{"formula": "Zn5S2Se2Te", "sg": "I4mm, tetragonal", "xc": "PET-MAD-S 1.6 (machine-learned potential)", "formation enthalpy [eV per atom]": -0.6}
{"formula": "Bi2SbTe2S", "sg": "P-3m1, trigonal", "xc": "GGA-PBE", "formation enthalpy [eV per atom]": 0.0}
{"formula": "PbSrNb2O6", "sg": "P4/mmm", "xc": "GGA-PBE", "formation enthalpy [eV per atom]": -2.4}
{"formula": "SnZn2O3", "sg": "C2, monoclinic", "xc": "GGA-PBE", "formation enthalpy [eV per atom]": -1.2}
{"formula": "Mo3Mn3IrPt", "sg": "Pm", "xc": "PET-OMat-S (machine-learned potential)", "formation enthalpy [eV per atom]": -0.1}
{"formula": "SbB7N8", "sg": "P-6m2, hexagonal", "xc": "PET-OMAD-S (machine-learned potential)", "remark": "doubtful: it includes the strain energy of another functional's geometry", "formation enthalpy [eV per atom]": 0.2}
{"formula": "zirconium tetraiodide (ZrI4)", "sg": "P2/c, monoclinic", "xc": "SevenNet-l3i5+D3(BJ) (machine-learned potential)", "formation enthalpy [eV per atom]": -1.2, "lab value": "ZrI4 (phase not stated): formation enthalpy -0.9983 eV/atom (298 K)"}
{"formula": "Hg2SeTe", "sg": "P3m1, trigonal", "xc": "vdW-DF-C09", "formation enthalpy [eV per atom]": -0.1}
{"formula": "CdZnNI", "sg": "R3m, rhombohedral", "xc": "r²SCAN", "formation enthalpy [eV per atom]": 0.1}
{"formula": "Ag2Ga3Al3", "sg": "P-4m2, tetragonal", "xc": "PET-MAD-S 1.6 (machine-learned potential)", "formation enthalpy [eV per atom]": 0.1}
{"formula": "MoSTe", "sg": "R3m, rhombohedral", "xc": "optB88-vdW", "formation enthalpy [eV per atom]": -0.6}
{"formula": "HfTa2TiSi4", "sg": "Pmm2, orthorhombic", "xc": "rev-vdW-DF2", "remark": "doubtful: it includes the strain energy of another functional's geometry", "formation enthalpy [eV per atom]": -0.3}
{"formula": "KNi2F7", "sg": "Cmmm", "xc": "PBE+U", "formation enthalpy [eV per atom]": -2.1}
{"formula": "WMoGeSi3", "sg": "Amm2, orthorhombic", "xc": "PET-OMat-S (machine-learned potential)", "formation enthalpy [eV per atom]": -0.3}
{"formula": "HfTiN2", "sg": "P-6m2, hexagonal", "xc": "optB88-vdW", "formation enthalpy [eV per atom]": -2.0}
{"formula": "Fe2Co3Cu3", "sg": "P-4m2, tetragonal", "xc": "GGA-PBE", "formation enthalpy [eV per atom]": 0.1}
{"formula": "CoNbSe4", "sg": "P-6m2, hexagonal", "xc": "GGA-PBE", "remark": "doubtful: it includes the strain energy of another functional's geometry", "formation enthalpy [eV per atom]": -0.5}
{"formula": "HfZr4TiN6", "sg": "Pm, monoclinic", "xc": "r²SCAN", "remark": "doubtful: it includes the strain energy of another functional's geometry", "formation enthalpy [eV per atom]": -2.0}
{"formula": "Pt4SSeTe6", "sg": "P3m1, trigonal", "xc": "optB88-vdW", "remark": "doubtful: it includes the strain energy of another functional's geometry", "formation enthalpy [eV per atom]": 0.0}
{"formula": "Te8S", "sg": "C2", "xc": "LDA", "formation enthalpy [eV per atom]": 0.0}
{"formula": "InCuS", "sg": "Cmme, orthorhombic", "xc": "SevenNet-l3i5 (machine-learned potential)", "remark": "doubtful: it relaxed to a cell whose proportions differ from the given one's by over 8%", "formation enthalpy [eV per atom]": -0.1}
{"formula": "Ta2Nb3P5", "sg": "R-3m, rhombohedral", "xc": "LDA", "formation enthalpy [eV per atom]": -0.7}
{"formula": "GeBi2Sb2Te7", "sg": "P3m1, trigonal", "xc": "rev-vdW-DF2", "formation enthalpy [eV per atom]": -0.2}
{"formula": "CrCo2Cu", "sg": "R-3m", "xc": "GGA-PBE", "formation enthalpy [eV per atom]": 0.1}